HISS run on CoPtNi2 in I-4m2, (100) surface, 7.2 Å film (remark: doubtful: it includes the strain energy of another functional's geometry) finished: surface energy = 1.32 J m-2
DFT (PBEsol) run on Ga2Ge2O7 in C2/m, (010) surface, 8.5 Å film finished: surface energy = 0.86 J m-2
DFT-LDA run on wurtzite GaP in P63mc, Co substituting for Ga, 1 in 18 finished: net magnetic moment of the simulation cell (spin only) = 1.985 μ_B, highest spin magnetic moment among all atomic sites = 1.295 μ_B
SOGGA run on Ba2ZrTiO6 in Fm-3m, neutral Ti interstitial, 30-atom cell (remark: doubtful: the moment doesn't fit the electron count, so bands are partly filled on this k-mesh) finished: net magnetic moment of the simulation cell (spin only) = 0.552 μ_B, highest spin magnetic moment among all atomic sites = 0.254 μ_B
DFT (PBEsol) run on K2TlVSe4 in I-42m, (001) surface, 11.4 Å film finished: surface energy = 0.22 J m-2
r2SCAN meta-GGA run on (110)-oriented Cd2ZnSSe2 surface in Cmc21, 18.6 Å thin film finished: EA = 4.55 eV
WC run on (100)-oriented CaPtAl surface in Pnma, 14.2 Å thin film (remark: doubtful: it includes the strain energy of another functional's geometry) finished: surface energy = 1.46 J m-2
DFT (PBEsol) run on Cr2Pt6B, (111) slab, ca. 14 Å thick, in the ordered crystal's own setting, outermost Cr sites occupied by V finished: magnetic moment per atom = 0.65 Bohr magnetons per atom
HSE06 hybrid DFT run on rhombohedral Bi2Se3 in R-3m, Pt substituting for Bi, 1 in 14 (remark: doubtful: it includes the strain energy of another functional's geometry) finished: ΔE_sub = 1.37 eV
DFT (PBEsol) run on YGaF6 in Fm-3m, neutral Y-site vacancy (V_{Y}), 32-atom cell, μi = μi(pure element) finished: formation energy = 20.30 eV
DFT (PBEsol) run on TiMoGe4 in C2/m, neutral Ge vacancy (next to 5 Ge, 3 Mo and 2 Ti), 36-atom cell, from the pure elements finished: formation energy = 2.39 eV
r2SCAN meta-GGA run on Hg2CuTi-type Mn2CoGa, Rh on the Co site (Rh_{Co}), on 1 of 8 sublattice sites (remark: doubtful) finished: ΔE_sub = -1.05 eV